Computed values

r2SCAN+rVV10 gives VInP2Cl2 (space group Pm) a maximum site-projected spin moment of 1.915 μ_B.